{"formula": "Sc3Pt2AuSnSb2", "sg": "P3m1", "case": "(01-11) surface", "xc": "DFT (r2SCAN)", "remark": "may be polar", "specific surface energy [J m⁻²]": 1.50}
{"formula": "tetragonal PrRu4B4 (praseodymium ruthenium boride)", "sg": "P4_2/n", "case": "gap: HSE06", "xc": "Meep, on r2SCAN", "best focus (BF) difference between two pitches on the photomask [nm]": 6.3, "photomask dense-line image contrast [%]": 95.2}
{"formula": "CAsOF7", "sg": "P1", "xc": "r2SCAN+rVV10", "heat of formation [eV/atom]": -2.04}
{"formula": "Fr2Rb2Se", "sg": "R-3m", "xc": "isotropic Eliashberg theory in r2SCAN", "isotropic Eliashberg T_c (r2SCAN) [K]": 0.0}
{"formula": "Ca2SnO4", "sg": "P-62m", "xc": "DFT (r2SCAN)", "calculated density [g/cc]": 4.91, "energy relative to competing phases [meV/atom]": 41, "cohesion energy [eV/atom]": 5.38}
{"formula": "cubic intermetallic MnFeNi6", "sg": "Fm-3m", "xc": "DFT (r2SCAN)", "maximum magnetic moment on an individual atom [μ_B]": 3.51, "saturation magnetisation μ_0M_s [T]": 1.44, "absolute DOS spin polarization at E_F [%]": 30, "min(E_non-FM) − E_FM [meV per magnetic atom]": 108}
{"formula": "monoclinic K12WO6 (potassium tungsten oxide)", "sg": "P2_1/c", "xc": "r2SCAN, from the optical spectrum", "intraband plasma frequency [eV]": 2.64}
{"formula": "Ta7Ir6B8", "sg": "P6/m", "xc": "DFT (r2SCAN)", "elastic shear modulus [GPa]": 146, "Young's modulus E [GPa]": 381}
{"formula": "orthorhombic KMnCrO4F", "sg": "Pna2_1", "xc": "DFT (r2SCAN)", "elastic shear modulus [GPa]": 26, "Young's modulus E [GPa]": 63}
{"formula": "Fe3Ni2Pd6Si2", "sg": "I-43m", "xc": "DFT (r2SCAN)", "elastic shear modulus [GPa]": 62, "Young's modulus E [GPa]": 167}
{"formula": "Nb6IrSi", "sg": "Pmna", "case": "(100) surface", "xc": "DFT (r2SCAN)", "specific surface energy [J m⁻²]": 2.49}
{"formula": "LiBaP", "sg": "P63/mmc", "xc": "r2SCAN+rVV10", "total magnetic moment per atom [Bohr magnetons per atom]": 0.00}
{"formula": "trigonal MgZn2As2 (magnesium zinc arsenide)", "sg": "P-3m1", "case": "temperature: 600, bands: hse06, carriers: electrons, doping: 19", "xc": "strained cells' stresses (r2SCAN)", "longitudinal modulus C_L as entered in AMSET [GPa]": 118}
{"formula": "tetragonal BaCd2Zn2Se5 (barium cadmium zinc selenide)", "sg": "P-4m2", "xc": "r2SCAN+rVV10", "calculated density [g/cc]": 5.61, "energy relative to competing phases [meV/atom]": 43, "cohesion energy [eV/atom]": 3.24}
{"formula": "rhombohedral ScCr(BO3)2", "sg": "R-3", "xc": "r2SCAN+U", "remark": "the magnetic order is undecided", "maximum magnetic moment on an individual atom [μ_B]": 2.48, "saturation magnetisation μ_0M_s [T]": 0.37, "min(E_non-FM) − E_FM [meV per magnetic atom]": 0.0}
{"formula": "Zr2TlC", "sg": "R-3m", "xc": "DFT (r2SCAN)", "elastic shear modulus [GPa]": 79, "Young's modulus E [GPa]": 197}
{"formula": "Cs2InGaTe4", "sg": "I-42m", "xc": "r2SCAN+rVV10", "V/N [A^3/atom]": 37.7}
{"formula": "triclinic CsGaSi7Te12", "sg": "P1", "xc": "hybrid DFT (HSE06)", "V/N [A^3/atom]": 45.4}
{"formula": "SmCuAsO", "sg": "P4/nmm", "xc": "r2SCAN+rVV10", "elastic shear modulus [GPa]": 42, "Young's modulus E [GPa]": 110}
{"formula": "trigonal La2HgO4 (lanthanum mercury oxide)", "sg": "P-3m1", "case": "temperature: 300", "xc": "DFT (r2SCAN)", "c-axis lattice thermal conductivity at 300 K from the Boltzmann transport equation with r2SCAN [W/m·K]": 5.44}
{"formula": "In6HfS8", "sg": "Fm-3m", "xc": "r2SCAN+rVV10", "reflectance difference between polarizations at 633 nm [points]": 0, "redness minus yellowness (a* − b*)": -9.0}
{"formula": "monoclinic CuO", "xc": "r2SCAN+U", "maximum magnetic moment on an individual atom [μ_B]": 0.64, "saturation magnetisation μ_0M_s [T]": 0.00, "min(E_non-FM) − E_FM [meV per magnetic atom]": -35, "experiment": "ordered moment 0.6 μB (for Cu, approximate)"}
{"formula": "cubic intermetallic Mg2RhAg", "sg": "Fm-3m", "case": "(210) facet", "xc": "DFT (PBEsol)", "specific surface energy [J m⁻²]": 1.45}
{"formula": "monoclinic Sr15LaBi12Br4 (strontium lanthanum bismuth bromide)", "sg": "P2", "xc": "r2SCAN+rVV10", "remark": "the magnetic order is undecided", "maximum magnetic moment on an individual atom [μ_B]": 0.10, "saturation magnetisation μ_0M_s [T]": 0.01, "absolute DOS spin polarization at E_F [%]": 78}
{"formula": "monoclinic La2RhIrB2 (lanthanum rhodium iridium boride)", "sg": "P2_1", "xc": "phonons alone in r2SCAN, at 300 K", "r2SCAN electron mean free path at 300 K [nm]": 5.7}
{"formula": "hexagonal CuAlO2 (copper aluminum oxide)", "sg": "P6_3/mmc", "xc": "r2SCAN+U", "elastic shear modulus [GPa]": 84, "Young's modulus E [GPa]": 218}
{"formula": "CoAlO3", "sg": "R3c", "case": "temperature: 300", "xc": "DFT (r2SCAN)", "c-axis lattice thermal conductivity at 300 K from the Boltzmann transport equation with r2SCAN [W/m·K]": 68.46}
{"formula": "monoclinic Sr2PH", "sg": "P2_1/c", "xc": "r2SCAN+rVV10", "maximum M_2 (longitudinal acoustic mode) [10⁻¹⁵ s³/kg]": 10.86, "largest Brillouin scattering figure of merit n⁷p²/ρv [10⁻⁹ m² s/kg]": 464, "pressure dependence of the mean index of refraction d⟨n⟩/dP [10⁻³ per GPa]": 14.42, "max. stress optical coefficient (SOC) [per TPa]": 8.47}
{"formula": "tetragonal CdSiP2", "sg": "I-42d", "xc": "DFT (r2SCAN)", "pressure dependence of the mean index of refraction d⟨n⟩/dP [10⁻³ per GPa]": -4.07, "max. stress optical coefficient (SOC) [per TPa]": 38.06, "maximum M_2 (longitudinal acoustic mode) [10⁻¹⁵ s³/kg]": 18.15, "largest Brillouin scattering figure of merit n⁷p²/ρv [10⁻⁹ m² s/kg]": 144.7}
{"formula": "hexagonal InTe (indium telluride)", "sg": "P6_3/mmc", "xc": "HSE06+D3", "heat of formation [eV/atom]": -0.37, "experiment": "InTe (I4/mcm): formation enthalpy -17.2 kcal/mol (298 K)"}
{"formula": "InAsS", "sg": "Pnma", "xc": "hybrid DFT (HSE06)", "calculated smallest valence-to-conduction band separation at the same k-point [eV]": 1.63}
{"formula": "trigonal Na3WSb3Te2O18", "sg": "P3", "xc": "r2SCAN+rVV10", "total magnetic moment per atom [Bohr magnetons per atom]": 0.00}